{"compound": "Cl-covered RuAl(110) (4.0 Cl/nm² on the terrace)", "system": "etch step *RuCl3 + *Cl → RuCl4(g) (the Ru is an adatom, and takes Cl from the terrace), A = 1.00 nm² per surface cell", "method": "RPBE//r²SCAN+rVV10", "remark": "not checked against measurements; its electronic state is in doubt; r2SCAN+rVV10's magnetism here may be an artefact", "surface reaction energy before product desorption [eV]": -0.44}
{"compound": "EtCp–SiI bond scission in adsorbed cyclo[C(CH₂CH₃)(SiI)CHCHCHCH] on Co/Si-terminated CoSi₂(110) (both fragments adsorbed)", "method": "optB88-vdW//rev-vdW-DF2", "remark": "not checked against measurements", "surface reaction energy ΔE, each adsorbate in its own cell [eV]": -0.11}
{"compound": "Ge(110) surface with all other surface sites capped by H", "system": "reaction AsH2* + H* → AsH* + H2(g) (elimination from an adsorbed fragment; the group's H leaves with the other site's H) at two bonded surface atoms (Ge-AsH2 and Ge-H), lateral cell area of 1.36 nm²", "method": "HSE06-D3(BJ)//r²SCAN+rVV10", "remark": "not checked against measurements", "energy change of reaction to the separated products at the most favorable site identified [eV]": 1.39}
{"compound": "CH₂CHC* dissociation to CHCHC* + H* at the (100) surface of rhodium", "method": "rev-vdW-DF2", "remark": "not checked against measurements", "surface reaction energy ΔE, each adsorbate in its own cell [eV]": 0.15}
{"compound": "CH₃O* + NH₃* → CH₃OH* + NH₂* on HfN(100) (Hf/N termination)", "method": "rev-vdW-DF2", "remark": "not checked against measurements", "surface reaction energy ΔE, each adsorbate in its own cell [eV]": 0.95}
{"compound": "the reaction Al(acac)(CH3)* → Al(acac)* + CH3* on Al/Cu-terminated θ-CuAl2(101)", "system": "acac: acetylacetonate", "method": "r²SCAN+rVV10//rev-vdW-DF2", "remark": "this method puts whole depositions too far uphill", "surface reaction energy ΔE, each adsorbate in its own cell [eV]": 0.62}
{"compound": "decomposition of surface-bound Ir(cyclo-C(CH₂)CHCHCHCH) to adsorbed Ir and adsorbed cyclo-C(CH₂)CHCHCHCH on iridium (100)", "method": "r²SCAN+rVV10//rev-vdW-DF2", "remark": "this method puts whole depositions too far uphill; an adsorbate's ring lies on the surface, and has nearly left its metal", "surface reaction energy ΔE, each adsorbate in its own cell [eV]": 0.04}
{"compound": "loss of one I atom from adsorbed AlHI₂ to the surface, forming AlHI* and I*, on Al-terminated NiAl(100)", "method": "r²SCAN+rVV10//rev-vdW-DF2", "remark": "this method puts whole depositions too far uphill", "surface reaction energy ΔE, each adsorbate in its own cell [eV]": -0.47}